First-principles data

Compound; Space group; Case; Method; Result; experiment
rhombohedral Ag₂Hf₂N; R3̄m, No. 166; -; r2SCAN meta-GGA; "ρ_calc 11.79 g/cm³; energy above the convex hull of competing phases 112 meV per atom; E_coh 5.36 eV per atom; electronic DOS g(EF) 0.74 per eV per atom"; -
cubic Ru₂VTi; Fm3̄m, No. 225; -; r2SCAN meta-GGA; "ρ_calc 9.00 g/cm³; energy above the convex hull of competing phases 38 meV per atom; E_coh 6.03 eV per atom; electronic DOS g(EF) 0.72 per eV per atom"; -
orthorhombic Sn₂PbZr₂Y₃; Cmcm, No. 63; -; r2SCAN meta-GGA; "ρ_calc 7.09 g/cm³; energy above the convex hull of competing phases 22 meV per atom; E_coh 4.85 eV per atom; electronic DOS g(EF) 0.65 per eV per atom"; -
tetragonal MoNbS; P4/nmm, No. 129; -; r2SCAN+rVV10; "ρ_calc 7.43 g/cm³; energy above the convex hull of competing phases 150 meV per atom; E_coh 5.93 eV per atom; electronic DOS g(EF) 0.63 per eV per atom"; -
cubic Lu₃Sb₅O₁₂; I4̄3m, No. 217; -; r2SCAN meta-GGA; "ρ_calc 7.26 g/cm³; energy above the convex hull of competing phases -39 meV per atom; E_coh 5.37 eV per atom"; -
tetragonal MoW₂GeSi₅; I4mm, No. 107; -; r2SCAN meta-GGA; "ρ_calc 9.14 g/cm³; energy above the convex hull of competing phases 35 meV per atom; E_coh 5.70 eV per atom; electronic DOS g(EF) 0.07 per eV per atom"; -
rutile GeO2; P42/mnm; -; r2SCAN+rVV10; "ρ_calc 6.26 g/cm³; energy above the convex hull of competing phases -526 meV per atom; E_coh 5.16 eV per atom"; density 6.239 g/cm³ (α, tetragonal, 293 K), cohesive energy 340.9 kcal/mol (rutile)
rhombohedral RuZr₂Sb₂; R3m, No. 160; -; r2SCAN meta-GGA; "ρ_calc 7.53 g/cm³; E_coh 5.27 eV per atom"; -
trigonal TaAgTeO₆; P312, No. 149; -; r2SCAN meta-GGA; "ρ_calc 6.88 g/cm³; energy above the convex hull of competing phases 36 meV per atom; E_coh 4.99 eV per atom"; -
monoclinic RuCoTe₄; P2₁/c, No. 14; no spin; r2SCAN meta-GGA; "ρ_calc 8.59 g/cm³; E_coh 3.56 eV per atom; electronic DOS g(EF) 0.648 per eV per atom"; -
orthorhombic MgNaSCl; Pnma, No. 62; -; SCAN; ρ_calc 2.16 g/cm³; -
La8YRu27Si17C; Amm2; no spin; r2SCAN meta-GGA; "ρ_calc 8.29 g/cm³; E_coh 6.06 eV per atom; electronic DOS g(EF) 0.449 per eV per atom"; -
rhombohedral SnZnClF₃; R3m, No. 160; -; r2SCAN+rVV10; "ρ_calc 3.49 g/cm³; E_coh 3.67 eV per atom"; -
cubic Sn₂Ni₂₀GeB₆; Fm3̄m, No. 225; -; r2SCAN meta-GGA; "ρ_calc 8.84 g/cm³; energy above the convex hull of competing phases 3 meV per atom; E_coh 5.11 eV per atom; electronic DOS g(EF) 0.64 per eV per atom"; -
hexagonal Sn₂Fe₃Ge; P6/mmm, No. 191; -; DFT (PBEsol); "ρ_calc 8.37 g/cm³; electronic DOS g(EF) 0.91 per eV per atom"; -
NaFe4As2; P42/mnm; -; r2SCAN meta-GGA; "ρ_calc 6.09 g/cm³; energy above the convex hull of competing phases 101 meV per atom; E_coh 3.76 eV per atom; electronic DOS g(EF) 0.10 per eV per atom"; -
tetragonal Sc₃SiSb; I4/mmm, No. 139; -; r2SCAN meta-GGA; "ρ_calc 4.21 g/cm³; energy above the convex hull of competing phases 116 meV per atom; E_coh 4.66 eV per atom; electronic DOS g(EF) 0.69 per eV per atom"; -
(As4S5)(S8)3; P1; -; r2SCAN+rVV10; "ρ_calc 2.31 g/cm³; energy above the convex hull of competing phases 27 meV per atom; E_coh 3.10 eV per atom"; -
trigonal AuYTe₂; P3m1, No. 156; -; r2SCAN meta-GGA; "ρ_calc 7.27 g/cm³; energy above the convex hull of competing phases 108 meV per atom; E_coh 4.00 eV per atom"; -
tetragonal NbLi₂KS₄; I4̄2m, No. 121; -; r2SCAN+rVV10; "ρ_calc 2.45 g/cm³; energy above the convex hull of competing phases 34 meV per atom; E_coh 4.25 eV per atom"; -
triclinic Sr₆O₅; P1̄, No. 2; -; r2SCAN+rVV10; "ρ_calc 4.74 g/cm³; energy above the convex hull of competing phases 79 meV per atom; E_coh 5.04 eV per atom; electronic DOS g(EF) 0.08 per eV per atom"; -
TlSbO3; Fd-3m; -; r2SCAN+rVV10; "ρ_calc 8.41 g/cm³; E_coh 4.12 eV per atom"; -
orthorhombic AlLi₂Cs₃As₂Te; Cmme, No. 67; -; r2SCAN+rVV10; "ρ_calc 4.35 g/cm³; energy above the convex hull of competing phases 16 meV per atom; E_coh 2.94 eV per atom"; -
CuAu-I ordered GaInAs₂; P4̄m2, No. 115; -; r2SCAN+rVV10; "ρ_calc 5.50 g/cm³; energy above the convex hull of competing phases 23 meV per atom; E_coh 3.32 eV per atom"; -